Compound, Symmetry, Case, Theory, Bader charge of Bi [e], Magnetic moment of Bi [μB], Relaxation volume [Å³], Shortest Bi-Si distance [Å], Shortest Bi-Ti distance [Å]
TiSi2, "Cmcm, orthorhombic", Bi on the Ti site (Bi_Ti), DFT-r2SCAN, 0.49, 0, 24.4, 2.74, 3.53